| Compound | Space group | Method | Result |
|---|---|---|---|
| Ti2Co2In | Immm | r²SCAN | nearest neighbours (Co–Co) 2.17 Å; nearest neighbours (Ti–Co) 2.47 Å; nearest neighbours (Co–In) 2.62 Å |
| Pd4Y5Si6 | Immm, no. 71 | r²SCAN | nearest neighbours (Si–Si) 2.40 Å; nearest neighbours (Pd–Si) 2.49 Å; nearest neighbours (Y–Si) 2.85 Å |
| Rb3Fr2AtO6 | C2/m, no. 12 | r²SCAN | nearest neighbours (At–O) 2.03 Å; nearest neighbours (Rb–O) 2.81 Å; nearest neighbours (Fr–O) 2.96 Å |
| Bi4Zn2Ba3 | C2/m, no. 12 | r2SCAN+rVV10 | nearest neighbours (Zn–Bi) 2.81 Å; nearest neighbours (Ba–Bi) 3.51 Å |
| Cs3SbBr2F6 | C2/m, no. 12 | r²SCAN | nearest neighbours (Sb–F) 1.89 Å; nearest neighbours (Cs–F) 3.15 Å; nearest neighbours (Cs–Br) 3.46 Å |
| Al3Pd2Ca | Cmcm, no. 63 | r²SCAN | nearest neighbours (Pd–Al) 2.50 Å; nearest neighbours (Ca–Al) 3.22 Å |
| Cr2NiNa3S6 | C2/m, no. 12 | r²SCAN | nearest neighbours (Ni–S) 2.29 Å; nearest neighbours (Cr–S) 2.41 Å; nearest neighbours (Na–S) 2.78 Å |
| Sc4SiSe3 | P2/c, no. 13 | r²SCAN | nearest neighbours (Sc–Si) 2.61 Å; nearest neighbours (Sc–Se) 2.72 Å |